First-principles data

Crystal, Symmetry, Functional, Enthalpy of formation [eV/atom], measured
BiKF6, #148, DFT-r2SCAN, -2.37, -
HoPd2Pb, Pmmn, DFT-r2SCAN, -0.76, -
LiCa2NTe, P4/mmm, DFT-r2SCAN, -1.26, -
NiAc, #194, DFT-PBEsol, -0.24, -
GaScO3, #160, DFT-r2SCAN, -2.94, -
HgSiSe3, #20, r2SCAN+rVV10, -0.39, -
Be3Rh, #139, DFT-r2SCAN, -0.44, -
TaOI2, #12, r2SCAN+D4, -1.48, -
MoFeLi3O5, #2, r2SCAN+U, -2.06, -
PdRb2I2Br4, #139, r2SCAN+rVV10, -1.06, -
HfZr3Os4, I4/mmm, DFT-r2SCAN, -0.66, -
Cu2O, Fd-3m, DFT-HSE06, -0.42, "Cu2O (cubic, Pn-3m): formation enthalpy -168.6 kJ/mol"
NbO2I, #62, r2SCAN+D4, -2.24, -
MgSrGe2O6, #12, DFT-HSE06, -2.25, -
ZnCu3Sr4, #187, DFT-r2SCAN, -0.11, -
BNTe, #150, DFT-r2SCAN, -0.88, -
Al2ZnIrRh2, #164, DFT-r2SCAN, -0.93, -
Ca9P, #164, DFT-r2SCAN, -0.30, -
In4HgPd5, #123, DFT-r2SCAN, -0.50, -
Ac3Cu2Ge4, C2/m, DFT-r2SCAN, -0.75, -
ZrIBr, #11, r2SCAN+rVV10, -1.25, -
InTi3, #223, DFT-PBEsol, -0.17, -
CsK2BP2, I4/mmm, r2SCAN+rVV10, -0.49, -
PdLi2P, #216, DFT-r2SCAN, -0.68, -